Calculated properties

Compound; Symmetry; System; Functional; Result
MAX-phase Zr₂InN; -; -0.75% strain applied along the [0001] axis; GGA-PBEsol; lowest ω_opt(Γ) (< 0 if imaginary) 67.35 cm^-1
tetragonal Ti₄TaCu₃; P4/mmm; -; SG4; density of states N(E) averaged over approximately E_F ± 0.2 eV 1.313 states/eV per atom
cubic CaAu₂In; Fm-3m; -; WC; volume 20.8 Å^3/atom
Ca2PI; P-3m1; -; r²SCAN; "calculated density 3.214 g/cm³; nearest-neighbor distance averaged over all atoms 3.011 Å; lattice parameter a 4.234 Å; unit cell dimension c 7.921 Å; average distance from the Ca site to its 3 nearest neighbors 2.850 Å"